formula & symmetry & theory & bulk modulus B [GPa] \\
\hline
orthorhombic cobalt ditelluride & - & r²SCAN & 75 \\
CuNi & P$\bar{3}$m1 & r²SCAN & 187 \\